crystal & symmetry & functional & remark & theoretical band gap E$_g$ [eV] \\
\hline
BaCuNbSe$_4$ & C2, #5 & HSE06 & - & 2.24 \\
SmOsAl4Ge2 & R-3m & r2SCAN & 4f levels left out & 0.00 \\
Na4HgP2 & R-3m & HSE06 & - & 1.58 \\
monoclinic Rb$_2$KYF$_6$ & - & r2SCAN & - & 7.34 \\